Calculated properties

formula & symmetry & case & functional & result \\
\hline
tetragonal intermetallic SrGa$_2$Al$_6$ & P4/mmm & silicon dopant on an aluminum site (Si$_\text{Al}$) (site 2 of 3), substituted fraction x = 1/24 & PBEsol & density of states within about 0.4 eV of the Fermi level 0.435 states/eV per atom \\
HfPd6In & P4/mmm & neutral In vacancy, 32-atom cell & PBEsol & density of states within about 0.4 eV of the Fermi level 0.676 states/eV per atom \\
monoclinic intermetallic Sc$_3$IrGa$_3$ & C2/m & - & MS0 & density of states within about 0.4 eV of the Fermi level 0.641 states/eV per atom \\
cubic intermetallic Co$_7$Pt & Fm$\bar{3}$m & copper dopant on a platinum site (Cu$_\text{Pt}$), substituted fraction x = 1/4 & PBEsol & density of states within about 0.4 eV of the Fermi level 1.134 states/eV per atom; spin polarisation near the Fermi level -63.36 %; net spin moment of the cell 47.64 μB; largest spin moment on one atom 1.784 μB \\
SrRh6GeAs3 & P-6m2 & P substituting for As, 1 in 9 & HSE06 & density of states within about 0.4 eV of the Fermi level 0.343 states/eV per atom \\
tetragonal intermetallic PtAu$_2$Zn & P4mm & - & PBEsol & density of states within about 0.4 eV of the Fermi level 0.305 states/eV per atom \\
cubic intermetallic ScIrCoIn & F$\bar{4}$3m & neutral indium-on-scandium antisite (In$_\text{Sc}$), 32-site supercell & HISS & density of states within about 0.4 eV of the Fermi level 0.248 states/eV per atom \\
tetragonal Ni$_3$Sb (nickel antimonide) & I4/mmm & neutral nickel vacancy (V$_\text{Ni}$) (site 2 of 3), 32-site supercell & TASK & density of states within about 0.4 eV of the Fermi level 0.702 states/eV per atom \\
trigonal ordered TaW$_{0.5}$Mo$_{0.5}$Se$_4$ & P3m1 & sulfur dopant on a selenium site (S$_\text{Se}$) (site 1 of 8), substituted fraction x = 1/24 & HISS & density of states within about 0.4 eV of the Fermi level 0.282 states/eV per atom \\
orthorhombic Ti$_2$Cr$_2$N$_3$ (titanium chromium nitride) & Fmmm & - & r2SCAN & density of states within about 0.4 eV of the Fermi level 0.656 states/eV per atom \\
full-Heusler GaMnCo$_2$ & - & arsenic dopant on a manganese site (As$_\text{Mn}$), As doping level: 12.5% & PBEsol & density of states within about 0.4 eV of the Fermi level 0.642 states/eV per atom; spin polarisation near the Fermi level 56.09 %; net spin moment of the cell 30.58 μB; largest spin moment on one atom 2.768 μB \\
tetragonal AgZnRh$_4$Sc$_2$B & I4mm & - & HISS & density of states within about 0.4 eV of the Fermi level 0.155 states/eV per atom; shear modulus (Hill average) 57.41 GPa; Young's modulus (Hill average) 154.6 GPa; highest zone-centre vibration of the computed cell 610.6 cm⁻¹; energy of mixing from Sc2Rh4Zn2B and Sc2Rh4Ag2B in the I4/mmm structure -11.62 meV/atom; Poisson's ratio (Hill average) 0.347 \\
tetragonal Sr$_2$Pt$_3$ZnGe$_4$ (strontium platinum zinc germanide) & P$\bar{4}$m2 & cobalt dopant on a platinum site (Co$_\text{Pt}$) (4-fold site), Co doping level: 16.7% & r²SCAN+rVV10+SOC & density of states within about 0.4 eV of the Fermi level 0.476 states/eV per atom \\
hexagonal scandium monotelluride & P6$_3$/mmc & nitrogen dopant on a tellurium site (N$_\text{Te}$) (site 2 of 2), substituted fraction x = 1/16 & r²SCAN+SOC & density of states within about 0.4 eV of the Fermi level 0.627 states/eV per atom \\
tetragonal intermetallic Zr$_{15}$TaHg$_{16}$ & I4/mmm & - & PBEsol & density of states within about 0.4 eV of the Fermi level 0.904 states/eV per atom \\
trigonal MoTa$_4$Si$_3$C$_8$ & P3m1 & neutral silicon vacancy (V$_\text{Si}$) (site 2 of 3), 48-site supercell & r²SCAN+SOC & density of states within about 0.4 eV of the Fermi level 0.357 states/eV per atom \\